- HfZrO4 (Pc), C on O's site next to Ti on Hf's site, polar orthorhombic phase, Hf and Zr in alternate (001) planes, charge +1, spin 1/2, on the O site with 2 Hf and 1 Zr at a mean 2.11 Å, about C1 symmetry, nucleus: Hf with 6 O at 2.10 to 2.29 Å and 1 C at 2.29 Å, 2.29 Å from the atom with the most spin: HSE (remark: hardly checked against measurements for such a metal; this charge is never the stable one; the isotropic part lacks core polarization) smallest-magnitude principal value of the ¹⁷⁷Hf hyperfine tensor 48.8 MHz, principal component of A(¹⁷⁷Hf) with the second-largest magnitude 50.4 MHz, hafnium-177 hyperfine interaction tensor eigenvalue farthest from zero 74.5 MHz
- m-hafnium(IV) oxide, In substituting for Hf neighboring interstitial Li, charge -1, spin 1/2, about C1 symmetry, nucleus: Hf with 7 O at 2.08 to 2.24 Å, 3.23 Å from the atom with the most spin: HSE (remark: hardly checked against measurements for such a metal; this charge is never the stable one; the orbital term is left out, and may be large; the isotropic part lacks core polarization) smallest-magnitude principal value of the ¹⁷⁷Hf hyperfine tensor -8.43 MHz, principal component of A(¹⁷⁷Hf) with the second-largest magnitude -22.9 MHz, hafnium-177 hyperfine interaction tensor eigenvalue farthest from zero -25.5 MHz
- aluminium nitride, Hf substituting for Al neighboring S substituting for N, charge 0, spin 1, about C3v symmetry, nucleus: Hf with 4 N at 2.10 to 2.45 Å and 1 S at 2.40 Å, part of the defect and with the most spin: HSE (remark: hardly checked against measurements for such a metal; the orbital term is left out, and may be large; the isotropic part lacks core polarization) smallest-magnitude principal value of the ¹⁷⁷Hf hyperfine tensor -32.5 MHz, principal component of A(¹⁷⁷Hf) with the second-largest magnitude -45.6 MHz, hafnium-177 hyperfine interaction tensor eigenvalue farthest from zero -45.6 MHz
- α-aluminum(III) oxide, Ca substituting for Al neighboring Hf substituting for Al, charge -1, spin 1/2, about C3 symmetry, nucleus: Hf with 6 O at 2.06 to 2.13 Å, part of the defect and with the most spin: HSE (remark: hardly checked against measurements for such a metal; the orbital term is left out, and may be large; the isotropic part lacks core polarization) smallest-magnitude principal value of the ¹⁷⁷Hf hyperfine tensor 35.9 MHz, principal component of A(¹⁷⁷Hf) with the second-largest magnitude 35.9 MHz, hafnium-177 hyperfine interaction tensor eigenvalue farthest from zero 71.3 MHz
- hafnium(IV) silicate (I41/amd), B substituting for Si neighboring F substituting for O, charge +1, spin 1/2, about Cs symmetry, nucleus: Hf with 8 O at 2.04 to 2.38 Å, 2.38 Å from the atom with the most spin: HSE (remark: the isotropic part lacks core polarization) smallest-magnitude principal value of the ¹⁷⁷Hf hyperfine tensor -7.35 MHz, principal component of A(¹⁷⁷Hf) with the second-largest magnitude -7.63 MHz, hafnium-177 hyperfine interaction tensor eigenvalue farthest from zero -9.07 MHz